First-principles data

1. Cu5Zn2 in R-3m: PET-OMat-S (machine-learned potential) VRH shear modulus G 38.77 GPa, VRH Young's modulus 105.2 GPa, elastic stiffness c11 186.6 GPa, elastic stiffness c12 90.34 GPa, elastic stiffness c13 85.15 GPa, elastic stiffness c33 212.4 GPa
2. tetragonal strontium hafnate, Bi_Sr, 1 in 8: r2SCAN net spin magnetization integrated over the cell 1 μB, max. atomic spin moment ms 0.232 μB
3. AsHg3ISSe3 in P6_3mc, #186: PBE a 7.809 Å, length of lattice vector c 10.96 Å
4. LaPt5 in P6/mmm: PBE DOS within ~0.4 eV of EF 0.634 states/eV per atom